First-principles data

S [P3221], at 1.5 GPa / r2SCAN0 / calculated smallest direct gap 4.098 eV
copper(I) tetracyanoborate (CuBC$_{4}$N$_{4}$) [P$\bar{4}$3m, no. 215] / CAM-B3LYP / calculated smallest direct gap 8.076 eV
C$_{14}$H$_{14}$Cl$_{2}$HgN$_{2}$O [P$\bar{1}$, no. 2] / DD-PBE0 / calculated smallest direct gap 4.085 eV
Rb2TaSBr5 [I4mm], on the lattice of Cs2TaSBr5 / GW (G₀W₀@r2SCAN) / calculated smallest direct gap 4.177 eV
CdSnCl$_{6}$ [P312, no. 149] / r2SCAN meta-GGA / calculated smallest direct gap 2.136 eV
lead-tin yellow type I (Pb$_{2}$SnO$_{4}$) [I4/mmm, no. 139] / DD-RSH-CAM / calculated smallest direct gap 3.545 eV
Cd3MgS2Te2 [Pmm2], +1.6% biaxial strain in the (100) plane / DD-RSH-CAM / calculated smallest direct gap 1.788 eV
C$_{3}$H$_{5}$N$_{9}$ [P$\bar{1}$, no. 2], (001)-plane biaxial strain: +3%, cell clamped out of plane / HSE06+D3 / calculated smallest direct gap 4.920 eV / energy relative to the unstrained cell 1.770 meV/atom / mean in-plane stress, positive in tension 1.320 GPa
SrSbVO$_{5}$ [P$\bar{1}$, no. 2], (100)-plane biaxial strain: -3%, cell clamped out of plane / HSE06 hybrid DFT / calculated smallest direct gap 3.517 eV / energy relative to the unstrained cell 7.730 meV/atom / mean in-plane stress, positive in tension -2.387 GPa
CdAs2 [I4122], +0.8% biaxial strain in the (100) plane / HLE17 / calculated smallest direct gap 1.152 eV
CuBiO$_{2}$ [Immm, no. 71] / PBE0 / calculated smallest direct gap 2.368 eV
CB4Cl6O [R3m], at 0.5 GPa / GW (G₀W₀@HSE06) / calculated smallest direct gap 7.298 eV
Ge$_{3}$SnSe$_{2}$Te$_{2}$ [P4mm, no. 99], -1.6% axial strain in the [110] direction / mBEEF / calculated smallest direct gap 0.464 eV
Sc2Se3 [Fddd], +1.5% uniaxial strain along [001] / HSE06 hybrid DFT / calculated smallest direct gap 1.474 eV [experiment: unstrained Sc2Se3 (Fddd): band gap = 2.13 eV]
cubic perovskite strontium titanate, (111) biaxial strain, ε = +2.4% / mBEEF / calculated smallest direct gap 2.417 eV [experiment: unstrained SrTiO3 (cubic perovskite, Pm-3m): smallest direct gap = 3.75 eV]
RbLiAg$_{2}$Te$_{2}$ [P$\bar{3}$m1, no. 164] / TASK / calculated smallest direct gap 1.819 eV
CdZrN$_{2}$ [P3m1, no. 156], fixed ZnZrN$_{2}$ cell / DD-RSH-CAM / calculated smallest direct gap 3.296 eV
LaSc3O6 [Imm2] / HSEsol / calculated smallest direct gap 5.207 eV
Na2ZnSiS4 [Pc] / r2SCANh / calculated smallest direct gap 4.627 eV
tin carbide (SnC) [R3m, no. 160] / HSE06 hybrid DFT / calculated smallest direct gap 1.734 eV
Ru2As2TeSe [P-1], on the lattice of Fe2As2TeSe / r2SCAN+rVV10 / calculated smallest direct gap 1.318 eV
Mg$_{3}$Al$_{2}$P$_{4}$ [C2/c, no. 15], at a pressure of 3 GPa / HSE06 hybrid DFT / calculated smallest direct gap 2.110 eV / median energy of the optical transitions 5.423 eV
BaPbCl4 [P4/mmm] / DFT-LDA / calculated smallest direct gap 3.441 eV
C$_{5}$H$_{8}$NO$_{3}$PS [P2$_{1}$/c, no. 14] / r2SCAN+D4 / calculated smallest direct gap 2.702 eV
Ac2SiBr2 [P-3m1] / SCAN0 / calculated smallest direct gap 1.694 eV
Ruddlesden-Popper strontium orthotitanate [I4/mmm, no. 139], under +1.5% shear between [110] and [001] / optB88-vdW / calculated smallest direct gap 2.205 eV
SnZnS$_{2}$ [P6$_{3}$mc, no. 186], fixed SnZnSe$_{2}$ cell / vdW-DF-cx / calculated smallest direct gap 1.213 eV
Y$_{2}$C$_{3}$N$_{6}$ [C2/m, no. 12] / DD-r2SCANH / calculated smallest direct gap 4.501 eV
bcc argon [Im$\bar{3}$m, no. 229] / HISS / calculated smallest direct gap 11.06 eV [experiment: Ar (solid, Fm-3m): band gap = 14.17 eV (Wannier exciton series limit, exciton absorption spectra)]
AgAuGa2Te8 [P-1] / HISS (remark: doubtful: it relaxed to a cell whose proportions differ from the given one's by over 8%) / calculated smallest direct gap 0.543 eV
Ag$_{2}$ZnSiSSe$_{3}$ [Cm, no. 8] / evGW0@r2SCAN / calculated smallest direct gap 1.922 eV
MgAlInS$_{2}$Te$_{2}$ [C2, no. 5] / HSE06@PBE / calculated smallest direct gap 2.247 eV